When CdZn₂S₂Te (space group P3m1, #156) is calculated with r²SCAN+D3(BJ), the volume per atom is 24 Å3/atom.
When V₂MnRu₃ (space group P4/mmm, #123) is calculated with DFT-r2SCAN (remark: not the ground state), the volume per atom is 14 Å3/atom.